compound	method	remark	result
glassy Si0.75C0.05H0.2 (2.280 g/cm3)	r2SCAN+rVV10	a learned potential made the glass	Young modulus 104.558 GPa; mean number of nearest neighbours 4.009; bond length (mean) 2.310 Å; E_form 0.219 eV per atom; pressure 3.239 GPa
glassy C35N25Si40 (2.346 g/cm3)	r2SCAN+rVV10	a learned potential made the glass	Young modulus 168.272 GPa; mean number of nearest neighbours 3.397; bond length (mean) 1.805 Å; E_form -0.079 eV per atom; pressure -6.287 GPa
glassy Si0.59C0.12H0.29 (2.250 g/cm3)	r2SCAN+rVV10	a learned potential made the glass	Young modulus 97.361 GPa; mean number of nearest neighbours 4.013; bond length (mean) 2.241 Å; E_form 0.182 eV per atom; pressure 4.551 GPa
amorphous Si36N23H21C20 at 2.176 g/cm³	r2SCAN+rVV10	a learned potential made the glass	Young modulus 135.308 GPa; bond length (mean) 1.837 Å; E_form -0.350 eV per atom; pressure -5.634 GPa
amorphous N39Si37H24 at 2.802 g/cm³	r2SCAN+rVV10	a learned potential made the glass	Young modulus 201.934 GPa; bond length (mean) 1.760 Å; E_form -0.713 eV per atom; pressure 6.087 GPa
glassy Si0.21C0.54H0.25 (2.129 g/cm3)	r2SCAN+rVV10	a learned potential made the glass	Young modulus 149.285 GPa; bond length (mean) 1.755 Å; E_form 0.280 eV per atom; pressure 0.995 GPa
glassy Si0.3C0.41N0.09H0.2 (2.098 g/cm3)	r2SCAN+rVV10	a learned potential made the glass	Young modulus 129.147 GPa; bond length (mean) 1.816 Å; E_form 0.085 eV per atom; pressure -2.619 GPa
amorphous Si80C20 at 2.241 g/cm³	r2SCAN+rVV10	a learned potential made the glass	Young modulus 121.092 GPa; bond length (mean) 2.217 Å; E_form 0.294 eV per atom; pressure -6.430 GPa
glassy C0.78H0.22 (2.362 g/cm3)	r2SCAN+rVV10	a learned potential made the glass	Young modulus 307.374 GPa; mean number of nearest neighbours 3.378; bond length (mean) 1.486 Å; E_form 0.403 eV per atom; pressure 6.291 GPa
glassy C0.68H0.32 (1.887 g/cm3)	r2SCAN+rVV10	a learned potential made the glass	Young modulus 134.487 GPa; mean number of nearest neighbours 3.220; bond length (mean) 1.434 Å; E_form 0.213 eV per atom; pressure 3.675 GPa
glassy Si92O8 (2.261 g/cm3)	r2SCAN+rVV10	a learned potential made the glass	Young modulus 111.550 GPa; bond length (mean) 2.312 Å; E_form -0.076 eV per atom; pressure -1.095 GPa
glassy C24Si76 (2.525 g/cm3)	r2SCAN+rVV10	a learned potential made the glass	Young modulus 162.137 GPa; bond length (mean) 2.155 Å; E_form 0.233 eV per atom; pressure -2.485 GPa
glassy B59N41 (2.877 g/cm3)	r2SCAN+rVV10	a learned potential made the glass	Young modulus 442.642 GPa; mean number of nearest neighbours 3.784; bond length (mean) 1.577 Å; E_form -0.659 eV per atom; pressure 5.951 GPa
glassy Si0.13C0.7H0.17 (2.682 g/cm3)	r2SCAN+rVV10	a learned potential made the glass	Young modulus 306.034 GPa; mean number of nearest neighbours 3.610; bond length (mean) 1.637 Å; E_form 0.423 eV per atom; pressure 10.819 GPa
glassy C89Si11 (3.146 g/cm3)	r2SCAN+rVV10	a learned potential made the glass	Young modulus 555.802 GPa; mean number of nearest neighbours 3.833; bond length (mean) 1.628 Å; E_form 0.615 eV per atom; pressure 5.746 GPa
amorphous B49C30H21 at 2.395 g/cm³	r2SCAN+rVV10	a learned potential made the glass	Young modulus 313.561 GPa; mean number of nearest neighbours 4.746; bond length (mean) 1.665 Å; E_form 0.287 eV per atom; pressure 13.947 GPa
glassy Si0.7N0.3 (2.268 g/cm3)	r2SCAN+rVV10	a learned potential made the glass	Young modulus 120.085 GPa; mean number of nearest neighbours 3.623; bond length (mean) 2.085 Å; E_form -0.329 eV per atom; pressure -4.832 GPa
amorphous B80H20 at 2.102 g/cm³	r2SCAN+rVV10	a learned potential made the glass	Young modulus 266.448 GPa; mean number of nearest neighbours 6.076; bond length (mean) 1.772 Å; E_form 0.110 eV per atom; pressure 5.497 GPa
glassy N42Si58 (2.467 g/cm3)	r2SCAN+rVV10	a learned potential made the glass	Young modulus 166.815 GPa; mean number of nearest neighbours 3.523; bond length (mean) 1.939 Å; E_form -0.645 eV per atom; pressure -4.711 GPa
glassy Si0.44C0.2N0.12H0.24 (2.240 g/cm3)	r2SCAN+rVV10	a learned potential made the glass	Young modulus 121.516 GPa; bond length (mean) 1.940 Å; E_form -0.118 eV per atom; pressure -1.774 GPa
glassy B0.66C0.08N0.05H0.21 (2.464 g/cm3)	r2SCAN+rVV10	a learned potential made the glass	Young modulus 367.969 GPa; mean number of nearest neighbours 5.539; bond length (mean) 1.716 Å; E_form 0.178 eV per atom; pressure 19.736 GPa
amorphous C51H49 at 1.536 g/cm³	r2SCAN+rVV10	a learned potential made the glass	Young modulus 57.981 GPa; mean number of nearest neighbours 3.361; bond length (mean) 1.458 Å; E_form 0.059 eV per atom; pressure 3.820 GPa
glassy Si0.06B0.6H0.34 (1.976 g/cm3)	r2SCAN+rVV10	a learned potential made the glass	Young modulus 168.592 GPa; mean number of nearest neighbours 5.944; bond length (mean) 1.802 Å; E_form 0.085 eV per atom; pressure 7.526 GPa
amorphous C82H18 at 1.945 g/cm³	r2SCAN+rVV10	a learned potential made the glass	Young modulus 188.708 GPa; mean number of nearest neighbours 3.112; bond length (mean) 1.440 Å; E_form 0.370 eV per atom; pressure -0.359 GPa
amorphous B57N43 at 2.684 g/cm³	r2SCAN+rVV10	a learned potential made the glass	Young modulus 379.855 GPa; mean number of nearest neighbours 3.620; bond length (mean) 1.555 Å; E_form -0.733 eV per atom; pressure 1.297 GPa
amorphous Si74H21C5 at 2.117 g/cm³	r2SCAN+rVV10	a learned potential made the glass	Young modulus 91.330 GPa; mean number of nearest neighbours 3.974; bond length (mean) 2.330 Å; E_form 0.196 eV per atom; pressure 0.697 GPa
glassy Si0.7N0.14H0.16 (2.475 g/cm3)	r2SCAN+rVV10	a learned potential made the glass	Young modulus 118.744 GPa; mean number of nearest neighbours 3.853; bond length (mean) 2.178 Å; E_form -0.021 eV per atom; pressure 4.141 GPa
glassy B0.05C0.8H0.15 (1.950 g/cm3)	r2SCAN+rVV10	a learned potential made the glass	Young modulus 189.132 GPa; mean number of nearest neighbours 3.139; bond length (mean) 1.458 Å; E_form 0.420 eV per atom; pressure 0.828 GPa
glassy C33N29Si38 (2.188 g/cm3)	r2SCAN+rVV10	a learned potential made the glass	Young modulus 145.025 GPa; mean number of nearest neighbours 3.297; bond length (mean) 1.774 Å; E_form -0.096 eV per atom; pressure -4.552 GPa
glassy B74N26 (2.911 g/cm3)	r2SCAN+rVV10	a learned potential made the glass	Young modulus 499.153 GPa; mean number of nearest neighbours 4.753; bond length (mean) 1.678 Å; E_form -0.279 eV per atom; pressure 8.653 GPa
glassy N33Si67 (2.723 g/cm3)	r2SCAN+rVV10	a learned potential made the glass	Young modulus 166.301 GPa; mean number of nearest neighbours 3.667; bond length (mean) 2.028 Å; E_form -0.440 eV per atom; pressure 1.187 GPa
amorphous C76H24 at 2.646 g/cm³	r2SCAN+rVV10	a learned potential made the glass	Young modulus 451.660 GPa; mean number of nearest neighbours 3.544; bond length (mean) 1.492 Å; E_form 0.382 eV per atom; pressure 19.826 GPa